DFT results

HSE06 ΔSCF on r2SCAN+rVV10 geometries run on (101) face of alpha-cristobalite SiO2 carrying 4.9 hydroxyls per square nanometre as single silanols, C atom (in C12H33N4Ti; bonded to 3 H and C; one of 4 alike) of reacted Ti(NEtMe)4 (turned into C12H33N4Ti (with H from the slab, on O)), adsorbate coverage of 0.61 per nm² (remark: its lab check passed, but had no case like this; other products may be lower) finished: C 1s core-electron binding energy (CEBE) from the adsorbate-free substrate's vacuum level on a scale anchored to one measured line = 290.15 eV
transition-state theory on ωB97M(2)//PBE0-D3(BJ) run on gas-phase reaction BBr3 + HF → BFBr2 + HBr (remark: not checked against measurements; the barrier from the reactants' complex may be much higher) finished: decadic logarithm of the rate per molecule (s⁻¹) at T = 200 °C with 100 Pa of the co-reactant = -3.7, decadic logarithm of the rate per molecule (s⁻¹) at T = 300 °C with 100 Pa of the co-reactant = -2.5, decadic logarithm of the rate per molecule (s⁻¹) at T = 400 °C with 100 Pa of the co-reactant = -1.6